Calculated properties

Calculations on a single Ga adatom on free-standing monolayer h-BN with an H-terminated six-atom ring vacancy (6 rim atoms, one H each) with rev-vdW-DF2 on r2SCAN+rVV10 geometries (remark: not checked against measurements) yield an E_b for penetration through the sheet, from the landing site of 0.84 eV and an out-of-plane migration barrier through the layer, starting at the deepest site of 1.04 eV.

Calculations on NbReSi [Ima2] (at the r2SCAN equilibrium geometry, lattice constants ordered c < a < b) with HSE06 + Boltzmann transport with a constant mean free path (remark: not checked against measurements) yield an orbital MR (B ⊥ I, Bλ = 100 T nm, three-axis average) of 1.2 %, an orbital MR (B ⊥ I, Bλ = 1000 T nm, three-axis average) of 49 %, a three-axis-averaged longitudinal orbital magnetoresistance at Bλ = 100 T·nm of 0.28 % and a three-axis-averaged longitudinal orbital magnetoresistance at Bλ = 1000 T·nm of 6.2 %.

Calculations on the gas-phase reaction [Zr(NMe2)4]2 → 2 Zr(NMe2)4 with r2SCAN-D4//PBE0-D3(BJ) (remark: not checked against measurements) yield a dissociation enthalpy at 298 K of 66.3 kJ/mol.

Calculations on As on Ge's site next to a vacancy of Ge in rutile GeO2 [P42/mnm] (in its lowest form at each charge) with HSEsol (remark: not checked against measurements) yield a relaxation volume (charge state -2, electron reservoir at the VBM) of 4.2 Å³ and a relaxation volume in charge state -2 with the Fermi level at the conduction band minimum of -12.4 Å³.

With DD-r2SCAN, we obtain for a vacancy of O next to a vacancy of Zr in monoclinic ZrO2 [P21/c] (in its lowest form at each charge) (remark: its two charges lie on unlike sites or axes; not checked against measurements) a (2−/3−) thermodynamic transition level above the valence band edge of 5.32 eV, a shift per unit pressure of the (-2/-3) defect level measured from the valence band edge, E_T − E_V of 27 meV/GPa and a rate of change with pressure of E_C − E_T for the (-2/-3) level of -26 meV/GPa.

Calculations on the reaction O-Si(SiCl3)Cl2* + H2O → O-Si(SiCl3)Cl(OH)* + HCl (co-reactant's ligand exchange; following O-H* + Si2Cl6 → O-Si(SiCl3)Cl2* + HCl; the grafted Si is bonded to one O of the surface; SiCl3 = trichlorosilyl) on amorphous InGaZnO4 surface with an OH density of 6.9 nm⁻² (slab model with a 1.16 nm² lateral cell) with transition-state theory on RPBE//r2SCAN+rVV10 (remark: r2SCAN+rVV10 missed its lab check on barriers; one patch of a glass that a learned potential made) yield a lg(r/s⁻¹) per free surface site, gas → TS, 1 Torr, 100 °C of -8.1, a lg(r/s⁻¹) per free surface site, gas → TS, 1 Torr, 200 °C of -6.0, a lg(r/s⁻¹) per free surface site, gas → TS, 1 Torr, 300 °C of -4.6 and a lg(r/s⁻¹) per free surface site, gas → TS, 1 Torr, 400 °C of -3.6.

Calculations on B on C's site next to a vacancy of C in 4H-SiC [P63mc] (in its lowest form at each charge) with HSE06 (remark: not checked against measurements) yield a minimum principal component of the elastic dipole tensor, charge state -1, Fermi level at the valence band maximum (positive for expansion) of -10.7 eV, an elastic dipole tensor, middle principal component, q = -1, E_F at VBM, positive if the defect expands the lattice of -0.6 eV and a largest principal elastic dipole component, q = -1, Fermi level referenced to and set at the VBM (positive sign for lattice dilation) of 22.3 eV.

With r2SCAN, we obtain for Cu2GeS3 [Imm2] (at the r2SCAN equilibrium geometry, lattice constants ordered a < c < b) (remark: its Fermi surface is small, so slight doping could change this greatly; it has a gap, or nearly one, in some functional, so may be no metal) a G/A (ballistic) across (001) of 0.00859 ×10¹⁵ S/m², a G/A (ballistic) across (100) of 0.0172 ×10¹⁵ S/m², a G/A (ballistic) across (010) of 0.00590 ×10¹⁵ S/m², a G/A (ballistic) across (110) of 0.0165 ×10¹⁵ S/m², a G/A (ballistic) across (101) of 0.0149 ×10¹⁵ S/m² and a G/A (ballistic) across (011) of 0.00839 ×10¹⁵ S/m².

With r2SCAN with half a core hole, we obtain for an O atom (neighbours In at 2.11 Å (which has 6 O), In at 2.17 Å (6 O), In at 2.17 Å (6 O)) in amorphous In-Ga mixed oxide with a molar In-to-Ga ratio of 3:1 (defect-free quenched configuration #4, spectral broadening 1 eV, measured ZnO peak used as the energy calibration standard) (remark: not checked against measurements; a learned potential made the glass) a X-ray absorption cross-section σ at O K-edge peak 1 of 2 of 1.13 Mb and a peak absorption cross section at the oxygen K edge (2nd peak out of 2) of 1.05 Mb.

Calculations on the gas-phase reaction Hf(MeCp)2Me(OMe) + H2O → Hf(MeCp)Me(OH)(OMe) + MeCpH with transition-state theory on r2SCAN-D4//PBE0-D3(BJ) (remark: not checked against measurements; the barrier from the reactants' complex may be much higher) yield a common logarithm of the pseudo-unimolecular rate constant in s⁻¹ at 200 °C with the co-reactant at 100 Pa of -4.2, a common logarithm of the pseudo-unimolecular rate constant in s⁻¹ at 300 °C with the co-reactant at 100 Pa of -3.1 and a common logarithm of the pseudo-unimolecular rate constant in s⁻¹ at 400 °C with the co-reactant at 100 Pa of -2.3.

Calculations on the reaction TiH(NH2)* → Ti(NH2)* + H* on N/Ti-terminated TiN(100) with rev-vdW-DF2 (remark: this method puts whole depositions too far uphill) yield a reaction energy with each species adsorbed separately of 1.38 eV.

With PBEsol (partly with r2SCAN force constants) + T-matrix and Boltzmann transport, we obtain for Sb on Al's site in wurtzite AlN [P63mc] (charge +2, no free-carrier scattering, 1e20 defects/cm³, 300 K, relaxation-time approximation) (remark: the same calculation in r2SCAN missed its lab check on dopants that give free carriers; the defect's scattering is probably a little low) a vibrational frequency below which modes carry 50% of the phonon heat flux of 5.9 THz and a MFP below which phonons contribute 50% of the lattice thermal conductivity of 71 nm.

Calculations on the reaction O-H* + SiMe3(NC4H8) → O-SiMe2(NC4H8)* + CH4 (first ligand exchange) on amorphous SiO2 surface with an OH density of 4.1 nm⁻² (slab model with a 1.45 nm² lateral cell) with ωB97M-V//r2SCAN+rVV10 (remark: r2SCAN+rVV10 missed its lab check on barriers; a barrierless path may exist; one patch of a glass that a learned potential made; the reference surface relaxed to a lower form) yield an activation barrier from the adsorbed state of 1.68 eV, an E_TS − E(separated reactants) of 0.58 eV and a reverse barrier from the adsorbed products of 2.53 eV.

With rev-vdW-DF2, we obtain for F transfer from Al(N(CH3)2)3F* to the Al-terminated γ-TiAl(110) surface to give Al(N(CH3)2)3* and F* an Al–F distance in the transition state, breaking bond of 2.46 angstrom, a ν‡ (magnitude of the imaginary frequency, fixed slab) of 95 1/cm, a net Bader charge of the adsorbate at the transition state of -1.60 e and a ZPE difference between transition state and initial state of -0.08 eV.

With r2SCAN+rVV10//rev-vdW-DF2, we obtain for Ti(N(CH3)2)3Cp adsorbed on Si-terminated C54-TiSi2(111) (remark: the same calculation in rev-vdW-DF2 missed its lab check) a ΔE_f (reference: Ti(N(CH3)2)3Cp gas) of -1.36 eV and an E_form using solid Ti and CH4, NH3 and H2 gases as references of 9.31 eV.

Calculations on the reaction O(surface) + 2 HF(g) → 2 F(surface) + H2O(g) on rearranged form of fluorinated monoclinic HfO2(-111), with F, after replacing 3.1 O per nm² by 2 F each (1.31 nm² cell) with HSE06//r2SCAN+rVV10 (remark: not checked against measurements; a rebuilt layer, which a real surface needn't reach) yield a mean reaction energy between zero coverage and this coverage of -1.22 eV and an average ΔE of reaction over the coverage range from 2.3 per nm² to the present coverage of -1.01 eV.